Calculated properties

[r2SCAN meta-GGA] AlInPSb (Cm), neutral P vacancy defect (site 2 of 4), 32-atom simulation cell: mean outward NN displacement Δr around the defect = 0.022 angstrom, maximum change in position of a host atom = 0.699 angstrom
[r2SCAN meta-GGA] Ni₇Fe₂ (P3̄1m), (0001) facet, film 18.1 angstroms in thickness: E_vac − EF = 4.85 eV